An O atom (of a hydroxyl; neighbours Zn at 2.02 Å (which has 4 O), Zn at 2.03 Å (4 O), Zn at 2.08 Å (4 O); H at 0.997 Å; 1.0 Å from the defect) at interstitial H (charge +1; as a hydroxyl; nearest metals Zn at 2.3 Å, Zn at 2.4 Å, Zn at 2.6 Å, In at 2.8 Å and Zn at 3.0 Å) in amorphous oxide with a metal composition of In:Ga:Zn = 5:1:3 (spectrum broadened by 1 eV, photon energies calibrated using the experimental ZnO peak) was studied in LAK with a full core hole on r2SCAN geometries (remark: not checked against measurements; a learned potential made the glass), where its peak cross-section of the O K-edge absorption (1st of 2 peaks) equals 1.07 Mb and its peak cross-section of the O K-edge absorption (2nd of 2 peaks) equals 1.62 Mb. Within LAK with a full core hole on r2SCAN geometries, an O atom (neighbours Ga at 1.83 Å (which has 5 O), Ga at 1.84 Å (4 O), Zn at 2.11 Å (5 O)) in amorphous Ga-Zn oxide (Ga:Zn = 5:1) (defect-free, quenched sample 3, 1 eV broadening, energy scale calibrated to ZnO's measured peak) (remark: not checked against measurements; a learned potential made the glass) is found to have a peak cross-section of the O K-edge absorption (the only peak) of 1.12 Mb. Within LAK with a full core hole on r2SCAN geometries, an O atom (neighbours In at 2.05 Å (which has 5 O), In at 2.06 Å (5 O), In at 2.28 Å (6 O)) in amorphous In-Ga-Zn oxide (In:Ga:Zn = 3:1:1) (defect-free, quenched sample 5, 1 eV broadening, energy scale calibrated to ZnO's measured peak) (remark: not checked against measurements; a learned potential made the glass) is found to have a peak cross-section of the O K-edge absorption (1st of 3 peaks) of 0.97 Mb, a peak cross-section of the O K-edge absorption (2nd of 3 peaks) of 0.57 Mb and a peak cross-section of the O K-edge absorption (3rd of 3 peaks) of 0.56 Mb. Within r2SCAN with half a core hole, an O atom (neighbours Ga at 1.84 Å (which has 4 O), Zn at 1.85 Å (3 O), Zn at 1.90 Å (3 O); 2.82 Å from the defect) at an O vacancy (charge 0; the missing O was bonded to 1 In and 3 Zn; nearest metals Zn at 1.8 Å, In at 1.9 Å, Zn at 2.3 Å and Zn at 2.7 Å) in low-density a-InGaZnO4 (ρ = 5.24 g/cm³) (spectrum broadened by 1 eV, photon energies calibrated using the experimental ZnO peak) (remark: not checked against measurements; a learned potential made the glass) is found to have a peak cross-section of the O K-edge absorption (1st of 4 peaks) of 1.08 Mb, a peak cross-section of the O K-edge absorption (2nd of 4 peaks) of 0.69 Mb, a peak cross-section of the O K-edge absorption (3rd of 4 peaks) of 0.66 Mb and a peak cross-section of the O K-edge absorption (4th of 4 peaks) of 0.47 Mb. An O atom (of a hydroxyl; neighbours Ga at 1.84 Å (which has 5 O), Zn at 1.93 Å (4 O); H at 0.993 Å; 0.99 Å from the defect) at interstitial H (charge +1; as a hydroxyl; nearest metals Zn at 2.5 Å, Ga at 2.5 Å, Ga at 2.6 Å, Zn at 2.6 Å and Ga at 2.7 Å) in amorphous In-Ga-Zn oxide (In:Ga:Zn = 1:4:1) (1 eV broadening, energy scale calibrated to ZnO's measured peak) was studied in LAK with a full core hole on r2SCAN geometries (remark: not checked against measurements; a learned potential made the glass), where its peak cross-section of the O K-edge absorption (the only peak) equals 1.53 Mb. Within r2SCAN with a full core hole, an O atom (of a hydroxyl; neighbours Ga at 1.88 Å (which has 4 O), Ga at 1.96 Å (6 O); H at 0.978 Å; 0.98 Å from the defect) at interstitial H (charge +1; as a hydroxyl; nearest metals Ga at 2.4 Å, Ga at 2.5 Å, Ga at 2.5 Å, Ga at 2.6 Å and Ga at 3.0 Å) in am-Ga2O3 (spectrum broadened by 1 eV, photon energies calibrated using the experimental ZnO peak) (remark: not checked against measurements; a learned potential made the glass) is found to have a peak cross-section of the O K-edge absorption (1st of 2 peaks) of 1.43 Mb and a peak cross-section of the O K-edge absorption (2nd of 2 peaks) of 1.00 Mb. Within LAK with a full core hole on r2SCAN geometries, an O atom (neighbours In at 2.08 Å (which has 5 O), In at 2.09 Å (5 O), In at 2.19 Å (5 O), In at 2.39 Å (6 O)) in amorphous In-Ga-Zn oxide (In:Ga:Zn = 10:1:1) (defect-free, quenched sample 5, 1 eV broadening, energy scale calibrated to ZnO's measured peak) (remark: not checked against measurements; a learned potential made the glass) is found to have a peak cross-section of the O K-edge absorption (1st of 3 peaks) of 1.08 Mb, a peak cross-section of the O K-edge absorption (2nd of 3 peaks) of 0.77 Mb and a peak cross-section of the O K-edge absorption (3rd of 3 peaks) of 0.46 Mb. An O atom (neighbours Zn at 1.94 Å (which has 3 O), Zn at 2.00 Å (4 O), Zn at 2.00 Å (4 O), Zn at 2.09 Å (4 O); 2.35 Å from the defect) at an O vacancy (charge +2; the missing O was bonded to 4 Zn; nearest metals Zn at 2.0 Å, Zn at 2.4 Å, Zn at 2.4 Å, Zn at 2.5 Å and Zn at 3.2 Å) in amorphous oxide of In and Zn in the atomic ratio 1:5 (spectrum broadened by 1 eV, photon energies calibrated using the experimental ZnO peak) was studied in r2SCAN with a full core hole (remark: not checked against measurements; a learned potential made the glass; includes a lasting rearrangement of the glass), where its peak cross-section of the O K-edge absorption (1st of 3 peaks) equals 0.99 Mb, its peak cross-section of the O K-edge absorption (2nd of 3 peaks) equals 0.83 Mb and its peak cross-section of the O K-edge absorption (3rd of 3 peaks) equals 0.45 Mb. An O atom (neighbours In at 2.03 Å (which has 6 O), In at 2.08 Å (5 O), In at 2.08 Å (6 O)) in amorphous oxide with a metal composition of In:Ga:Zn = 2:1:3 (quenched structure 4, no defects, broadening of 1 eV, energy axis shifted so the ZnO peak matches experiment) was studied in r2SCAN with a full core hole (remark: not checked against measurements; a learned potential made the glass), where its peak cross-section of the O K-edge absorption (1st of 2 peaks) equals 1.08 Mb and its peak cross-section of the O K-edge absorption (2nd of 2 peaks) equals 0.79 Mb. Within r2SCAN with half a core hole, an O atom (neighbours Zn at 2.05 Å (which has 4 O), In at 2.15 Å (6 O), In at 2.17 Å (6 O), In at 2.20 Å (3 O); 3.39 Å from the defect) at an O vacancy (charge 0; the missing O was bonded to 1 In and 2 Ga; nearest metals In at 1.5 Å, Ga at 1.7 Å, Ga at 2.8 Å, Zn at 3.2 Å and Zn at 3.3 Å) in amorphous In-Ga-Zn oxide (In:Ga:Zn = 2:1:1) (1 eV broadening, energy scale calibrated to ZnO's measured peak) (remark: not checked against measurements; a learned potential made the glass) is found to have a peak cross-section of the O K-edge absorption (1st of 4 peaks) of 1.00 Mb, a peak cross-section of the O K-edge absorption (2nd of 4 peaks) of 1.02 Mb, a peak cross-section of the O K-edge absorption (3rd of 4 peaks) of 0.78 Mb and a peak cross-section of the O K-edge absorption (4th of 4 peaks) of 0.39 Mb. Within r2SCAN with a full core hole, an O atom (neighbours Zn at 1.96 Å (which has 3 O), Zn at 2.00 Å (4 O), In at 2.16 Å (5 O), In at 2.20 Å (4 O); 2.58 Å from the defect) at an O vacancy (charge 0; the missing O was bonded to 2 In and 1 Zn; nearest metals In at 1.8 Å, Zn at 2.0 Å, In at 2.1 Å, In at 3.5 Å and Ga at 3.5 Å) in amorphous oxide with a metal composition of In:Ga:Zn = 4:2:3 (spectrum broadened by 1 eV, photon energies calibrated using the experimental ZnO peak) (remark: not checked against measurements; a learned potential made the glass) is found to have a peak cross-section of the O K-edge absorption (1st of 3 peaks) of 0.80 Mb, a peak cross-section of the O K-edge absorption (2nd of 3 peaks) of 0.90 Mb and a peak cross-section of the O K-edge absorption (3rd of 3 peaks) of 0.49 Mb. An O atom (neighbours Ga at 1.92 Å (which has 5 O), In at 2.11 Å (5 O), In at 2.23 Å (6 O), In at 2.40 Å (4 O); 2.73 Å from the defect) at an O vacancy (charge 0; the missing O was bonded to 2 In and 1 Ga; nearest metals Ga at 1.6 Å, In at 2.0 Å, In at 2.3 Å, In at 3.6 Å and In at 3.7 Å) in amorphous oxide of In and Ga in the atomic ratio 1:1 (spectrum broadened by 1 eV, photon energies calibrated using the experimental ZnO peak) was studied in LAK with a full core hole on r2SCAN geometries (remark: not checked against measurements; a learned potential made the glass), where its peak cross-section of the O K-edge absorption (1st of 2 peaks) equals 1.04 Mb and its peak cross-section of the O K-edge absorption (2nd of 2 peaks) equals 0.63 Mb. An O atom (neighbours Ga at 1.84 Å (which has 4 O), Ga at 1.86 Å (4 O), Ga at 2.00 Å (5 O)) in amorphous oxide of In and Ga in the atomic ratio 1:2 (quenched structure 5, no defects, broadening of 1 eV, energy axis shifted so the ZnO peak matches experiment) was studied in r2SCAN with a full core hole (remark: not checked against measurements; a learned potential made the glass), where its peak cross-section of the O K-edge absorption (1st of 4 peaks) equals 0.96 Mb, its peak cross-section of the O K-edge absorption (2nd of 4 peaks) equals 0.79 Mb, its peak cross-section of the O K-edge absorption (3rd of 4 peaks) equals 0.77 Mb and its peak cross-section of the O K-edge absorption (4th of 4 peaks) equals 0.47 Mb. An O atom (neighbours Ga at 1.78 Å (which has 4 O), Ga at 1.83 Å (4 O), Zn at 2.00 Å (4 O)) in amorphous oxide of Ga and Zn in the atomic ratio 1:5 (quenched structure 1, no defects, broadening of 1 eV, energy axis shifted so the ZnO peak matches experiment) was studied in LAK with a full core hole on r2SCAN geometries (remark: not checked against measurements; a learned potential made the glass), where its peak cross-section of the O K-edge absorption (1st of 4 peaks) equals 0.80 Mb, its peak cross-section of the O K-edge absorption (2nd of 4 peaks) equals 1.10 Mb, its peak cross-section of the O K-edge absorption (3rd of 4 peaks) equals 0.60 Mb and its peak cross-section of the O K-edge absorption (4th of 4 peaks) equals 0.37 Mb. Within LAK with a full core hole on r2SCAN geometries, an O atom (neighbours In at 2.10 Å (which has 6 O), In at 2.15 Å (5 O), In at 2.29 Å (5 O), In at 2.42 Å (6 O)) in amorphous oxide of In and Zn in the atomic ratio 5:1 (quenched structure 5, no defects, broadening of 1 eV, energy axis shifted so the ZnO peak matches experiment) (remark: not checked against measurements; a learned potential made the glass) is found to have a peak cross-section of the O K-edge absorption (1st of 3 peaks) of 1.12 Mb, a peak cross-section of the O K-edge absorption (2nd of 3 peaks) of 0.60 Mb and a peak cross-section of the O K-edge absorption (3rd of 3 peaks) of 0.43 Mb. Within LAK with a full core hole on r2SCAN geometries, an O atom (neighbours Zn at 2.05 Å (which has 4 O), In at 2.05 Å (5 O), Zn at 2.07 Å (4 O), In at 2.28 Å (5 O); 2.5 Å from the defect) at an O vacancy (charge +2; the missing O was bonded to 1 In and 3 Zn; nearest metals Zn at 2.0 Å, Zn at 2.0 Å, Zn at 2.3 Å, In at 2.7 Å and In at 3.3 Å) in amorphous oxide of In and Zn in the atomic ratio 2:1 (spectrum broadened by 1 eV, photon energies calibrated using the experimental ZnO peak) (remark: not checked against measurements; a learned potential made the glass) is found to have a peak cross-section of the O K-edge absorption (1st of 3 peaks) of 0.83 Mb, a peak cross-section of the O K-edge absorption (2nd of 3 peaks) of 0.84 Mb and a peak cross-section of the O K-edge absorption (3rd of 3 peaks) of 0.45 Mb.